Calculated properties

When AgCr<sub>2</sub>O<sub>8</sub>Pa (space group I-4m2) is calculated with DFT (r2SCAN), the elastic constant (C11) is 216 GPa, the elastic constant (C12) is 101 GPa, the elastic constant (C13) is 102 GPa, the elastic constant (C33) is 243 GPa, the elastic constant (C44) is 25.6 GPa and the elastic constant (C66) is 17.3 GPa.
When CaCl<sub>4</sub>F<sub>4</sub>Pb<sub>3</sub> (space group P4mm) is calculated with DFT (r2SCAN), the mean Bader charge (Ca) is 1.69 e, the mean Bader charge (Pb) is 1.50 e, the mean Bader charge (Cl) is -0.74 e and the mean Bader charge (F) is -0.81 e.
When Co<sub>5</sub>Ir (space group P-62m) is calculated with DFT (r2SCAN), the states at Fermi level with spin-orbit coupling is 0.78 per eV per atom and the cohesive energy with spin-orbit coupling is 4.91 eV/atom.
We ran DFT (r2SCAN) on Cu<sub>3</sub>PdY<sub>2</sub> (space group Pmm2) and found that its elastic constant (C11) is 104 GPa, its elastic constant (C12) is 65.4 GPa, its elastic constant (C13) is 63.4 GPa, its elastic constant (C22) is 138 GPa, its elastic constant (C23) is 114 GPa and its elastic constant (C33) is 142 GPa.
When CuS<sub>2</sub>SeSrY (space group Cmcm) is calculated with DFT (r2SCAN), the electron density of states mass is 0.85 m_e, the effective density of conduction states at 300 K is 2e+19 per cm³, the distance to the next conduction band is 0.39 eV, the hole mass is 1.0 m_e, the hole density of states mass is 1.4 m_e and the effective density of valence states at 300 K is 4.2e+19 per cm³.
We ran r2SCAN+rVV10 on gold(I) fluoride (AuF) (space group Pnma) and found that its interband ε2 (3 eV) is 12 and its interband ε2 (5 eV) is 3.5.
When Cu2PtGa (space group P21/m) is calculated with DFT (r2SCAN), the permittivity at 633 nm (ε1) is -6.8 and the permittivity at 633 nm (ε2) is 17.
When HfRh3Ga2 (space group P-3m1) is calculated with DFT (r2SCAN), the permittivity at 633 nm (ε1) is 5.9 and the permittivity at 633 nm (ε2) is 15.
When Ag<sub>3</sub>F<sub>7</sub>Mn (space group Cm) is calculated with r2SCAN+U, the hole mass (at 8° from a) is 1.7 m_e, the hole mass (at 8° from the normal to the ab plane) is 17 m_e and the hole mass (along b) is 44 m_e.
When CrFeTiV (space group P4mm) is calculated with DFT (r2SCAN), the unscreened plasma energy of free electrons is 4.69 eV, the least unscreened plasma energy over polarisations is 4.45 eV, the lowest plasmon is 10.47 eV, the sunlight absorbed by an opaque piece is 43 %, the daylight through a 10 nm film is 18 % and the width of hyperbolic range is 0.00 eV.
We ran DFT (r2SCAN) on Ca<sub>2</sub>GeZn<sub>2</sub> (space group C2/m) and found that its mean Bader charge (Ca) is 1.35 e, its mean Bader charge (Zn) is -0.60 e and its mean Bader charge (Ge) is -1.49 e.
When Ba<sub>4</sub>InSn (space group C2/c) is calculated with DFT (r2SCAN), the states at the Fermi level is 0.41 per eV per atom.
We ran r2SCAN+rVV10 on (SF3)(BF4) (space group Pnma) and found that its field gradient Vzz (B) is -0.179 ×10²¹ V/m², its field gradient's asymmetry (B) is 0.28, its quadrupole coupling size (B) is 0.176 MHz, its highest NQR line (B) is 0.089 MHz, its field gradient Vzz (S) is -22.7 ×10²¹ V/m² and its field gradient's asymmetry (S) is 0.01.
When La<sub>2</sub>PtRh (space group P2<sub>1</sub>/m) is calculated with DFT (r2SCAN), the states at Fermi level with spin-orbit coupling is 0.56 per eV per atom and the cohesive energy with spin-orbit coupling is 5.54 eV/atom.
We ran DFT (r2SCAN) on CuO<sub>12</sub>Sr<sub>4</sub>Ti<sub>3</sub> (space group Im-3m) and found that its volume is 11.8 Å³ per atom.
When Al<sub>2</sub>Zr<sub>3</sub> (space group P4<sub>2</sub>/mnm) is calculated with DFT (r2SCAN), the unscreened plasma energy of free electrons is 2.71 eV, the least unscreened plasma energy over polarisations is 2.13 eV, the lowest plasmon is 16.23 eV, the sunlight absorbed by an opaque piece is 46 %, the daylight through a 10 nm film is 32 % and the width of hyperbolic range is 0.00 eV.
When Ga<sub>4</sub>Rh<sub>3</sub>Ru (space group P4/mmm) is calculated with DFT (r2SCAN), the electrons per atom (filled shells, Ga 4p) is 2.0 and the band centre from the Fermi level (filled shells, Ga 4p) is -4.58 eV.
When La2Ni16In (space group R3m) is calculated with DFT (r2SCAN), the plasma frequency is 2.64 eV, the rms Fermi velocity is 1.85 ×10⁵ m/s, the resistivity times mean free path is 17.5 ×10⁻¹⁶ Ω m², the lowest plasma frequency is 2.38 eV, the highest plasma frequency is 2.76 eV and the resistivity times mean free path along best axis is 16.4 ×10⁻¹⁶ Ω m².
We ran DFT (r2SCAN) on CoGeZr (space group P-62m) and found that its formation energy is -0.67 eV per atom.
We ran DFT (r2SCAN) on La6RuIr2Pt (space group R3) and found that its absorption of a small sphere in water (400 to 700 nm) is 14 μm²/μm³ and its absorption of a small sphere in water (700 to 1350 nm) is 5.9 μm²/μm³.
We ran DFT (r2SCAN) on O<sub>5</sub>Se<sub>2</sub>Yb<sub>2</sub>Zr<sub>2</sub> (space group I4/mmm) and found that its formation energy is -3.07 eV per atom.
When AgCa<sub>2</sub>CoN<sub>2</sub> (space group Pmmm) is calculated with hybrid DFT (HSE06), the calculated band gap is 1.05 eV.
When Mg<sub>2</sub>Rh<sub>2</sub>Ti (space group Cmmm) is calculated with DFT (r2SCAN) (remark: elastically unstable), the elastic constant (C11) is 214 GPa, the elastic constant (C12) is 48.2 GPa, the elastic constant (C13) is 25.2 GPa, the elastic constant (C22) is 97.5 GPa, the elastic constant (C23) is 39.6 GPa and the elastic constant (C33) is 212 GPa.
When Ni5Si (space group C2/m) is calculated with DFT (r2SCAN) (remark: metallic, and in good metals electrons carry most of the heat), the bulk over shear modulus is 2.52, the longitudinal sound speed is 6.41 km/s, the transverse sound speed is 3.27 km/s, the mean sound speed is 3.66 km/s, the Debye temperature is 499 K and the minimum lattice thermal conductivity is 1.5 W/(m K).